First-principles data

| Formula | Space group | Functional | Hole effective mass along the b axis [m0] |
|---|---|---|---|
| F12 Fe1 Ta2 | P-1 | r²SCAN+U+rVV10 | 15 |